Calculated properties

- bare Ge(100), with buckled dimers (p(2×2)), O atom (bonded to C) of intact adsorbed CO, coverage 0.78 per nm²: r2SCAN on r2SCAN+rVV10 geometries (remark: less sure, as electrons probably drifted into a level that the hole pulls down) Q_Bader of O (final state, incl. core-hole charge) -0.69 e, adsorbate Bader electron gain in the core-hole state (overstates charge transfer) 0.89
- a-InGaO (In:Ga = 1:5), O atom (bonded to 3 Ga; 3.10 Å from the defect) at an O vacancy holding one H (charge -1; as H on metal; the missing O was bonded to 3 Ga; nearest metals Ga at 1.6 Å, Ga at 1.8 Å, Ga at 2.5 Å, Ga at 3.4 Å and Ga at 3.6 Å): HSE06 on r2SCAN geometries (remark: such values missed their lab check; a learned potential made the glass; metals trap two of the electrons, and in HSE06 such forms are almost never as stable as charge +1) C_Q(¹⁷O) 6.31 MHz
- reaction Ru(acac)* → Ru(CH3C(O)CHC(CH2)O)* + H* on Al/Ru-terminated RuAl(110), acac: acetylacetonate: harmonic transition-state theory on rev-vdW-DF2 (remark: this method missed its lab check on barriers) log10 k_f(200 °C) in s⁻¹ 11.1, log10 k_f(300 °C) in s⁻¹ 11.3, log10 k_f(400 °C) in s⁻¹ 11.5, common logarithm of the rate constant of the back reaction in s⁻¹ per site, at 300 °C and unit coverages 6.6
- (CH3)3CNH2* dissociation to CH3C(CH2)(CH3)NH2* and H* on the Mo(110) surface with 2.3 preadsorbed EtCp ligands per nm², 1.75 nm² cell: optB88-vdW//rev-vdW-DF2 (remark: the same calculation in rev-vdW-DF2 missed its lab check on clean surfaces' barriers; any barrier to entering the layer is left out) E_TS relative to the gas-phase reactant -0.03 eV
- amorphous oxide with a metal composition of In:Ga:Zn = 1:4:1, Ga atom (bonded to 5 O; 3.50 Å from the defect) at interstitial H (charge +1; as a hydroxyl; nearest metals Ga at 2.4 Å, Zn at 2.5 Å, Ga at 3.1 Å, Ga at 3.2 Å and Ga at 3.3 Å): HSE06 on r2SCAN geometries (remark: such values missed their lab check; a learned potential made the glass; includes a lasting rearrangement of the glass; the sign means little, as η is near 1) C_Q (e²qQ/h) of ⁷¹Ga -7.1 MHz
- pristine Pt(111), surface Pt atom (bonded to H and 9 Pt; level with the adsorbate-free surface's top heavy atom; one of 4 alike) beside the adsorbed product of the step H2 → H* + H* (H2 dissociates at a bond to H), coverage 0.94 per nm²: RPBE ΔSCF on r2SCAN+rVV10 geometries (remark: the program warned about the relaxation's electronic state; the product may have lower forms) Pt 4f7/2 binding energy (referenced to the Fermi level, calibrated to one measured line) 70.83 eV, Pt 4f7/2 binding energy shift relative to the substrate peak -0.23 eV
- a-InZnO (In:Zn = 1:3), H atom (neighbours In at 1.76 Å (which has 4 O); nearest O at 2.56 and 2.76 Å) at interstitial H (charge -1; as H on metal; nearest metals In at 1.8 Å, Zn at 2.5 Å, Zn at 2.6 Å, Zn at 2.7 Å and Zn at 3.2 Å): LAK on r2SCAN geometries (remark: such values missed their lab check, which had only other elements; a learned potential made the glass; usually not the lowest form at this charge) ²H quadrupolar coupling constant (C_Q) 0.057 MHz, η_Q 0.13
- amorphous Ga-Zn oxide (Ga:Zn = 5:1), O atom (bonded to 3 Ga; 2.82 Å from the defect) at an O vacancy (charge 0; the missing O was bonded to 2 Ga and 1 Zn; nearest metals Ga at 1.4 Å, Ga at 1.6 Å, Zn at 2.3 Å, Ga at 2.8 Å and Ga at 3.2 Å): DFT-r2SCAN (remark: such values missed their lab check; a learned potential made the glass) C_Q(¹⁷O) 5.18 MHz, η_Q 0.32